| Formula | Symmetry | Method | Calculated band gap [eV] |
|---|---|---|---|
| Sr4Sb2O | P2_1/m | HSE06 | 1.10 |
| K3Np3HfS8 | R-3m | HSE06 | 1.03 |
| Sc5Sb2As | Pnma | r2SCAN | 0.00 |
| C16H14ClNO3S | P1 | HSE06 | 3.29 |
| Sr2CuN | Cmcm | HSE06 | 0.00 |
| Mg2Ni3Sn | R-3m | r2SCAN | 0.00 |
| dicesium lithium chromicyanide | Fm-3m | HSE06 | 4.54 |
| Ba2RuF8 | C2/m | HSE06 | 2.84 |
| CsUF6 | R-3 | r2SCAN+U | 3.03 |
| RbAgSbCl6 | P312 | r2SCAN+rVV10 | 0.41 |
| CaAgAs | P63mc | HSE06 | 0.52 |
| C18H12CoN2S2 | P2_1/c | r2SCAN+rVV10 | 1.04 |